DFT results

Bi2O4Zn in #12 | DFT (PBEsol) | hole mass (harmonic mean over directions): 1.107 m_e
BaSrHfS4 in Cmmm, -0.5% biaxial strain in the (001) plane | BLYP (remark: doubtful) | hole mass (harmonic mean over directions): 0.853 m_e
AlInN5Y3 in #160, at the lattice parameters of Sc3InAlN5 | revTPSS | hole mass (harmonic mean over directions): 0.628 m_e
high-pressure clinoenstatite (MgSiO3) in C2/c, +2% biaxial strain in the (100) plane | DFT (PBEsol) (remark: doubtful) | hole mass (harmonic mean over directions): 2.881 m_e
elemental sulfur (S) in #58, (001) in-plane biaxial strain of +3% | r²SCAN+D3(BJ) | hole mass (harmonic mean over directions): 1.287 m_e | energy relative to the unstrained cell: 2.727 meV/atom | mean in-plane stress, positive in tension: 0.620 GPa
H12O9TeZn in #146, under 3 GPa | HSE06 hybrid DFT (remark: doubtful) | hole mass (harmonic mean over directions): 3.856 m_e
GaAlN2 in Cm | DFT-LDA | hole mass (harmonic mean over directions): 0.617 m_e
CsGaCl3 in Fm-3m | DFT-LDA | hole mass (harmonic mean over directions): 0.642 m_e | energy relative to the Pm-3m structure: -27.81 meV/atom
C11H7N in #4, (001) in-plane biaxial strain of +2.25% | rVV10 | hole mass (harmonic mean over directions): 2.975 m_e | energy relative to the unstrained cell: 0.662 meV/atom | mean in-plane stress, positive in tension: 0.415 GPa
Li2ScAlO4 in R-3m | DFT (PBEsol) | hole mass (harmonic mean over directions): 1.051 m_e
diyttrium trisulfide (Y2S3) in #70, (001) in-plane biaxial strain of -2% | DFT (PBEsol) | hole mass (harmonic mean over directions): 0.636 m_e | energy relative to the unstrained cell: 7.278 meV/atom | mean in-plane stress, positive in tension: -2.212 GPa
MnNa3O4 in #121 | r2SCAN meta-GGA | hole mass (harmonic mean over directions): 3.201 m_e | largest spin moment on one atom: 1.719 μB